Simulation summary

Calculations on Al-site Fe (FeAl) in ordered Ga₀.₅Al₀.₅Sb (P4̄m2) (alloy with an ordered atomic arrangement) with DD-RSH-CAM yield a distance from the Fe atom to its nearest neighbour, Sb (charge 0) of 2.67 Å, a displacement of the Fe atom from the lattice site (charge 0) of 0.01 Å, a distance from the Fe atom to its nearest neighbour, Sb (charge -1) of 2.68 Å and a displacement of the Fe atom from the lattice site (charge -1) of 0.02 Å.